[LDA] TiSnSe4 in P3m1, +2% biaxial strain in the (0001) plane: energy relative to the unstrained cell = 6.214 meV/atom, mean in-plane stress, positive in tension = 2.330 GPa
[EAM (force field)] ZrW2 in Fd-3m, -3.6% biaxial strain in the (001) plane: energy relative to the unstrained cell = 59.24 meV/atom, mean in-plane stress, positive in tension = -14.84 GPa
[GFN1-xTB (tight binding)] rhombohedral ordered In0.2Ga0.8P0.6As0.4 in R3m, #160, +2% biaxial strain in (10-10), no Poisson relaxation: energy relative to the unstrained cell = 8.808 meV/atom, mean in-plane stress, positive in tension = 2.867 GPa
[PET-OMat-S (machine-learned potential)] PbHfO3 in P4mm, -1.6% uniaxial strain along [001]: energy relative to the unstrained cell = 2.033 meV/atom, uniaxial stress, positive in tension = -2.979 GPa
[Stillinger-Weber (force field)] rhombohedral ordered ZnS0.2Te0.8 in R3m, #160, -1.2% equibiaxial strain in (0001): energy relative to the unstrained cell = 3.411 meV/atom, mean in-plane stress, positive in tension = -1.815 GPa
[PET-MAD-S 1.6+D3(BJ) (machine-learned potential)] In5AlP6 in Pm, +2% biaxial strain in the (001) plane, other dimensions held: energy relative to the unstrained cell = 9.798 meV/atom, mean in-plane stress, positive in tension = 3.084 GPa
[PET-OMat-S (machine-learned potential)] NaFeMnO4 in Imma, +1.5% uniaxial strain along [001]: energy relative to the unstrained cell = 0.660 meV/atom, uniaxial stress, positive in tension = 1.256 GPa
[PET-MAD-S 1.6 (machine-learned potential)] alpha-Si3N4, -3% equibiaxial strain in (0001): energy relative to the unstrained cell = 28.77 meV/atom, mean in-plane stress, positive in tension = -15.13 GPa
[GGA-PBEsol] rhombohedral Au5Sb in R32, #155, -0.8% equibiaxial strain in (0001) (remark: doubtful): energy relative to the unstrained cell = 0.789 meV/atom
[PET-OMat-S (machine-learned potential)] monoclinic PtPdNi2Si4 in Pm, #6, -1.2% equibiaxial strain in (010): energy relative to the unstrained cell = 1.924 meV/atom, mean in-plane stress, positive in tension = -1.848 GPa
[SevenNet-l3i5+D3(BJ) (machine-learned potential)] trigonal ordered In0.5Ga0.5Se0.75Te0.25 in P3m1, #156, +3.6% [11-20]/[0001] shear strain: energy relative to the unstrained cell = 0.629 meV/atom, shear stress = 0.190 GPa
[GGA-PBEsol] monoclinic ordered Ge0.5Si0.5O2 in P2_1, #4, -1.5% equibiaxial strain in (001): energy relative to the unstrained cell = 0.985 meV/atom, mean in-plane stress, positive in tension = -0.735 GPa
[SevenNet-0 (machine-learned potential)] monoclinic Ru2Co2CuAl3 in P2/m, #10, +1.5% equibiaxial strain in (001): energy relative to the unstrained cell = 3.473 meV/atom, mean in-plane stress, positive in tension = 2.979 GPa
[PET-MAD-S 1.6 (machine-learned potential)] GaAlO3 in P21, +0.75% uniaxial strain along [100]: energy relative to the unstrained cell = 0.234 meV/atom, uniaxial stress, positive in tension = 0.733 GPa
[GGA-PBEsol] GeBiSbTe4, sheet, +3% uniaxial strain along a shortest lattice vector, other dimensions held: energy relative to the unstrained cell = 5.192 meV/atom, uniaxial stress, positive in tension = 2.495 N/m
[PET-OMAD-S (machine-learned potential)] cubic RbAlO2 in Fd-3m, #227, +1.5% equibiaxial strain in (110): energy relative to the unstrained cell = 4.241 meV/atom, mean in-plane stress, positive in tension = 2.710 GPa